First-principles data

Formula  Case  Method  Remark  Result
tetragonal (P42/nmc) HfO2 with Sc on 6.25% of the cation sites and V on 6.25% of the cation sites  stress-free, one quasi-random Hf28Sc2V2O64 cell  LDA  the same calculation in r2SCAN+rVV10 missed its lab check; the tetragonal cell is distorted, and is tetragonal only on average; the cell is held, and may deform if free  direction-averaged clamped-strain static permittivity 59.5; smallest principal static relative permittivity, strain-clamped 22.3; intermediate principal static dielectric constant (strain-clamped) 41.9; ε_max^S (static, largest principal value) 114.3
(CH3)3CNH2* dissociation to CH3C(CH2)(CH3)NH2* + H* on CH2CHCH2/Mo(110) with 2.7 CH2CHCH2 species/nm²  1.12 nm² cell  harmonic transition-state theory on r²SCAN+rVV10//rev-vdW-DF2  the same calculation in rev-vdW-DF2 missed its lab check on clean surfaces' barriers; any barrier to entering the layer is left out; may be too fast, as any rise to the separated fragments isn't counted  log10 of the reactive sticking coefficient at 300 °C, neglecting site blocking by the layer -1.0